Computed values

[HSE06+SOC] β-BaCu2S2: undoped conductivity over relaxation time (a, 900 K) = 0.0024 ×10¹⁸ per Ω m s, undoped conductivity over relaxation time (c, 900 K) = 0.00035 ×10¹⁸ per Ω m s
[HSE06+SOC] ordered HgGe0.5Si0.5As2 (I-4, No. 82): undoped conductivity over relaxation time (300 K) = 0.069 ×10¹⁸ per Ω m s, undoped conductivity over relaxation time (600 K) = 0.48 ×10¹⁸ per Ω m s, undoped conductivity over relaxation time (900 K) = 1.2 ×10¹⁸ per Ω m s